First-principles data

compound & symmetry & system & theory & remark & result \\
\hline
non-crystalline SiCN hydrogenated to 39 at.% H (cell formula Si36N22C28H54) & - & reaction Si-N + NH3 → Si-NH2 + H-N of one molecule with one Si-N bond, at one 1.79 Å bond picked for a low product, with the attacked Si bonded to 4 N, and the leaving N to 3 Si at angles of 112° and 127° to the bond, with the molecule beside it, before it reacts & r²SCAN+rVV10 & the glass is a bond-switching model & Si(attacked)–N(leaving) distance 1.80 Å; d(Si–N) between the attacked atom and the N from the molecule 3.36 Å; distance between the N of the molecule and the transferred H 1.02 Å; N(leaving)–H(transferred) distance 5.04 Å \\
thermal Ir ALD on Ir(111) (Ir(Me-amd)(CO)2 + B2H6) & - & doses: 10 Pa for 2 s then 100 Pa for 10 s, with 5 s purges, Me-amd: N,N'-dimethylacetamidinate & a mean-field microkinetic model on RPBE//rev-vdW-DF2 (worse than guessing on published processes) & this model missed its lab check; the model has no sink for the precursor's carbon, so any that stays limits growth; saturation is unsure, as dense layers rebuild the surface; unlimited, CVD-like growth from an endless supply of gas, with solid BN favoured; not yet steady & net Ir deposition per ALD cycle at 200 °C 0.22 atoms/nm² \\
W & Im-3m & freestanding 4.04-nm-thick (110)-oriented thin film, number of atomic layers N = 18 & PBEsol on rescaled r²SCAN geometries & this method missed its lab check on elements' work functions & work function Φ 4.89 eV \\
β-Si3N4 & P63/m & Al on Si's site next to a vacancy of N, charge -1, spin 1/2, on the N site with 3 Si at a mean 1.73 Å, about Cs symmetry, nucleus: Si with 3 N at 1.76 to 1.78 Å, with the most spin & r²SCAN on HSE06 geometries & the isotropic part lacks core polarization & ²⁹Si isotropic hf coupling (A_xx + A_yy + A_zz)/3 -742 MHz; anisotropic ²⁹Si hyperfine constant b (A∥ = a + 2b) -34.3 MHz \\
atomistic model 2 of the all-amorphous HfO2-on-SiO2 stack & - & Si atom (bonded to 4 O at 1.60 to 1.64 Å; 5.7 Å into the amorphous SiO2 from the interface) in a stack & HSE06 hybrid DFT & one small model of the interface & Si IAO charge (ground state) 1.86 e \\
Te(tBu)2 adsorbed on α-cristobalite SiO2(101) with 4.9 single silanols per nm² & - & associative (non-dissociative) adsorption at 0.61 nm⁻² & HSE06-D3//r²SCAN+rVV10 & the same calculation in r2SCAN+rVV10 missed its lab check & adsorption energy, defined as E(adsorbate/surface) − E(surface) − E(free adsorbate) -0.97 eV \\
ferroelectric t-KNbO3(001) (P4mm) between (001)-oriented palladium plates with no voltage across them & - & 16 cation planes thick, ending in NbO2 below and KO above, fcc Pd strained to fit the film, abrupt single-domain model, polarized toward the top interface, reached by spontaneous reversal from the opposite polarity, planes counted from the interface that the polarization points away from & r²SCAN+rVV10 & not checked against measurements & average cation Bader charge in cation layer 1 2.66 e; average cation Bader charge in cation layer 2 0.84 e; average cation Bader charge in cation layer 3 2.84 e; average cation Bader charge in cation layer 4 0.83 e; average cation Bader charge in cation layer 5 2.84 e; average cation Bader charge in cation layer 6 0.83 e \\
isolated Zr⁰–Sn⁰ atom pair & - & lowest-energy state found, separate α and β spatial orbitals & scalar-relativistic r²SCAN & - & excess of α over β electrons at an interatomic distance of 1.4 Å 2; excess of α over β electrons at an interatomic distance of 1.5 Å 2; excess of α over β electrons at an interatomic distance of 1.6 Å 2; excess of α over β electrons at an interatomic distance of 1.8 Å 2; excess of α over β electrons at an interatomic distance of 2 Å 2; excess of α over β electrons at an interatomic distance of 2.2 Å 2 \\
Si(111), with one H on each top Si atom & - & etch step (*Si)3Si(OH) + HF(g) → (*Si)2SiF(OH) + *SiH (HF breaking the Si-Si back bond), 1.15 nm² cell & transition-state theory on r²SCAN+rVV10 & this method missed its lab check on barriers & log₁₀[r(1 Torr, 25 °C)/s⁻¹] for reaction from the gas phase (r per free site) -19.7; log₁₀[r(1 Torr, 250 °C)/s⁻¹] for reaction from the gas phase (r per free site) -10.1; log₁₀[r(1 Torr, 600 °C)/s⁻¹] for reaction from the gas phase (r per free site) -4.9; log10 k (k in s⁻¹, reaction from the adsorbed state, 25 °C) -17.3; log10 k (k in s⁻¹, reaction from the adsorbed state, 250 °C) -4.9; log10 k (k in s⁻¹, reaction from the adsorbed state, 600 °C) 1.7 \\
Zr-for-Ga substitution at the (10-10) 180° domain wall of wurtzite-structure GaN & - & zigzag IDB*, defect charge +1 e, 1 defect/99 Å² of domain wall & r²SCAN on r²SCAN+rVV10 geometries & not checked against measurements; uncorrected for its images' field, which can attract the wall & E_b to the domain wall (positive if attractive) 0.072 eV; magnitude of the defect energy difference between the two domains 0.000 eV \\
gaseous V(O)H3⁺ & - & doublet, rearranged, cation of: trihydridooxovanadium & ωB97X-D3(BJ) & lacks the spin-orbit correction & V–O distance 1.727 Å; minimum V-H distance 1.985 Å \\
SiH2OCH(CH2N(CH3)2)(CH3)* → dmap* + SiH2* on Si-terminated NiSi2(111) & - & dmap: 1-dimethylamino-2-propoxide & r²SCAN+rVV10//rev-vdW-DF2 & the same calculation in rev-vdW-DF2 missed its lab check & activation energy from the adsorbed reactant 0.89 eV \\
N at a subsurface interstitial site of Mo(110) & - & 1.8 × 10¹⁴ N atoms/cm², most stable position in the 2.15–4.3 Å depth range & rev-vdW-DF2 & - & largest shift in a host atom's position 0.51 Å; deformation energy E_def of the host lattice 1.51 eV \\
CoSi & P213 & vacancies created by randomly removing Co atoms, defect-to-lattice-site ratio 3.1:100, corresponding to 6% of the cobalt positions & DFT (PBEsol) & - & ρ_calc 6.62 g/cm³; ΔV/V_0 vs. the defect-free crystal with equal site count (uncertainty ≥ 0.5 percentage points) -1.0 % \\
isolated Zr⁰–Pd⁰ atom pair & - & lowest state found, E(AB) − E(A) − E(B) & scalar-relativistic LDA & not checked against measurements & pair potential V(r) at r = 0.3 Å 10852.4 eV; pair potential V(r) at r = 0.35 Å 7415.8 eV; pair potential V(r) at r = 0.4 Å 5203.5 eV; pair potential V(r) at r = 0.45 Å 3657.8 eV; pair potential V(r) at r = 0.5 Å 2653.4 eV; pair potential V(r) at r = 0.6 Å 1506.8 eV \\
free-standing (01-11) film of 6 cation layers cut from hexagonal (P-3m1) La2O3 & - & 2×1 slab with HCl adsorbed on both sides, 3 per 55 Å² on each, indexed to a 3.9 × 3.9 × 6.1 Å cell & one-shot HSE06 on r²SCAN+rVV10 orbitals and geometries & not checked against measurements; sensitive to the arrangement of H; the k-mesh can miss a band edge & ionization energy of the surface with the higher vacuum level 8.16 eV; ionization energy (IE) on the side with the lower vacuum energy 8.12 eV; χ (face with higher E_vac) 2.71 eV; electron affinity of the surface with the lower vacuum level 2.67 eV; computed E_g (counting any surface states) 5.45 eV \\
SiO2 on the {0001} faces of 4H-SiC & - & O atom (bonded to 1 C at 1.45 Å and 1 Si at 1.62 Å with an angle of 126°; 0.6 Å into the amorphous SiO2 from the interface at the C face (000-1) of 4H-SiC) in a stack & PBEsol ΔSCF on HSE06 geometries & atoms' shifts narrowly missed their lab check; one small model of the interface & E_B − ⟨E_B⟩ for O 1s (average taken inside the amorphous SiO2) -0.33 eV; initial-state contribution to the O 1s core-level shift relative to the mean line inside the amorphous SiO2 0.62 eV; final-state contribution to the O 1s core-level shift relative to the mean line inside the amorphous SiO2 -0.95 eV \\
clean Si(001)-(2×1) & - & reaction PH3(g) → PH2* + H* (dissociative adsorption; PH2 goes to the Si atom and H to the As atom) at the two atoms of one dimer (bare Si and bare As), 2.36 nm² surface cell & r²SCAN+rVV10 & this method missed its lab check on barriers; a higher saddle may lie on the way & relative energy of the transition state (zero = separated reactants) 0.02 eV; reverse activation energy 1.11 eV \\
H-terminated GaN(0001) & - & reaction SiH2(g) + H* → SiH3* (insertion in a surface bond) at a surface Ga atom, H-covered to 0.75 monolayer, 1.05 nm² periodic surface cell & ωB97M-V//r²SCAN+rVV10 & not checked against measurements; a structure isn't fully relaxed & energy of adsorption before reaction, with negative values for bound states -1.61 eV; E_rxn (product vs. separated reactants) -2.72 eV \\
non-crystalline In–Ga–Zn oxide with [In]:[Ga]:[Zn] = 3:1:2 & - & O atom (bonded to 4 In; 3.47 Å from the defect) at an O vacancy holding two H (charge +2; as one H on metal and a hydroxyl; the missing O was bonded to 1 In, 1 Ga and 2 Zn; nearest metals Zn at 1.7 Å, Ga at 2.0 Å, Zn at 2.1 Å, In at 3.0 Å and Ga at 3.4 Å) & r2SCAN meta-GGA & not checked against measurements; a learned potential made the glass; includes a lasting rearrangement of the glass; without the cell's charged background, about 0.2 eV higher per unit of positive charge; with the core hole its sign may differ & O 1s XPS binding energy shift (initial-state approximation) referenced to the mean of all O sites in the defect-free film 0.62 eV; O 1s binding energy shift in the initial-state approximation, relative to the same atom without the defect 0.32 eV \\
gaseous Li(MeCp) & - & name: (methylcyclopentadienyl)lithium & ωB97X-D3(BJ) & - & stockholder (Hirshfeld) charge on Li 0.44 e; net Hirshfeld charge on the C₅H₄Me ligand -0.44 e \\
non-crystalline In–Ga–Zn oxide with [In]:[Ga]:[Zn] = 2:1:2 & - & O atom (bonded to 1 In and 2 Ga at 1.88 to 2.31 Å), quenched structure 1, no defects & HSE06 on r²SCAN geometries & such values missed their lab check; a learned potential made the glass & C_Q(¹⁷O) 5.38 MHz \\
layered hexagonal (held flat) GaN with Zn on 12.5% of the cation sites and compensating vacancies on 4.17% of the N sites & - & stress-free, one quasi-random Ga42Zn6N46 cell & HSE06 on r²SCAN+rVV10 geometries & not checked against measurements & energy referenced to the wurtzite polymorph 418.0 meV per formula unit \\
otherwise H-covered 4H-SiC(0001) with bilayer steps & - & reaction SiCl3CH3(g) → SiCl2CH3* + Cl* (dissociative adsorption; SiCl2CH3 goes to the C atom and Cl to the Si atom) at an atom of a step's edge and the lower terrace's nearest (bare C and bare Si), 2.62 nm² cell & transition-state theory on r²SCAN+rVV10 & this method missed its lab check on barriers & log10 of the gas-surface reaction rate in s⁻¹ per free site at a reactant gas pressure of 1 Torr and 1100 °C 1.4; log10 of the gas-surface reaction rate in s⁻¹ per free site at a reactant gas pressure of 1 Torr and 1350 °C 1.3; log10 of the gas-surface reaction rate in s⁻¹ per free site at a reactant gas pressure of 1 Torr and 1600 °C 1.3; log10 of the surface reaction rate constant in s⁻¹, starting from the adsorbed state, at 1100 °C 11.4; log10 of the surface reaction rate constant in s⁻¹, starting from the adsorbed state, at 1350 °C 11.5 \\
non-crystalline In–Ga–Zn oxide with [In]:[Ga]:[Zn] = 1:3:2 & - & Zn atom (neighbours O at 1.91, 1.92 and 2.02 Å; H at 1.87 Å; nearest metal Ga at 2.96 Å; 1.87 Å from the defect) at interstitial H (charge -1; as H on metal; nearest metals Zn at 1.9 Å, In at 1.9 Å, Ga at 2.6 Å, In at 2.8 Å and Zn at 2.8 Å) & r2SCAN meta-GGA & such values missed their lab check; a learned potential made the glass; usually not the lowest form at this charge; includes a lasting rearrangement of the glass & electric quadrupole interaction constant C_Q(⁶⁷Zn) -32.8 MHz; quadrupolar asymmetry parameter η_Q 0.84 \\
Al2Ti & Cmmm & exchange of a host Al atom with a neighboring Al vacancy, 2b → 2d atomic hop of 2.8 Å on the aluminum sublattice, vector (0.5, 0, 0.5) in the a, b, c basis, axes chosen so that a < b & r2SCAN meta-GGA & not checked against measurements & migration barrier 1.09 eV; reverse barrier height E_b(reverse) 1.11 eV \\
GaP(110) (clean surface) & - & reaction Al(CH3)3(g) → Al(CH3)2* + CH3* (dissociative adsorption; Al(CH3)2 goes to the P atom and CH3 to the Ga atom) at two bonded surface atoms (bare Ga and bare P), 1.25 nm² supercell & transition-state theory on HSE06-D3(BJ)//r²SCAN+rVV10 & r2SCAN+rVV10 missed its lab check on barriers & base-10 logarithm of the forward reaction rate constant (s⁻¹) from the adsorbed complex at 400 °C 12.2; base-10 logarithm of the forward reaction rate constant (s⁻¹) from the adsorbed complex at 550 °C 12.3; base-10 logarithm of the forward reaction rate constant (s⁻¹) from the adsorbed complex at 700 °C 12.4 \\
gaseous EtCOOH & - & name: propionic acid & ωB97M-V//ωB97X-D3(BJ) & - & first vertical ionization energy 10.64 eV; adiabatic ionization energy 10.25 eV \\
ZnEt2 adsorbed on bare bixbyite In2O3(111) & - & coverage 0.56 per nm², intact & HSE06-D3//r²SCAN+rVV10 & not checked against measurements; at best metastable, as a reacted form is lower in r2SCAN+rVV10 & adsorption energy, defined as E(adsorbate/surface) − E(surface) − E(free adsorbate) -1.45 eV \\
adsorbed CHCHCHCCH on Si-terminated NbSi2(10-12) & - & - & rev-vdW-DF2 & - & d_min(C–Si), adsorbate C to surface Si 1.84 Å; d_min(C–Nb), adsorbate C to surface Nb 2.33 Å; longest intra-adsorbate C-H bond length 1.10 Å; d_max(C-C) within the adsorbate 1.44 Å \\
S_Si defect 3.1 Å beneath the Ni-terminated (100) surface of δ-Ni2Si & - & indexed with b < a < c & RPBE on rescaled rev-vdW-DF2 geometries & the same calculation in rev-vdW-DF2 missed its lab check on pure metals & impurity segregation energy, E(this site) − E(same site type 3.5 Å deep) -0.07 eV \\
O vacancy near the (0001)-oriented 4H-SiC/Al2O3 interface & - & 4.8 Å into amorphous Al2O3 from interface 1 (Si face, (0001), of 4H-SiC), site bonded to 4 Al & HISS & one site in one model; a metastable level in HSE06; the same calculation in HSE06 missed its lab check & (+1/0) charge transition level above the VBM of 4H-SiC 1.82 eV \\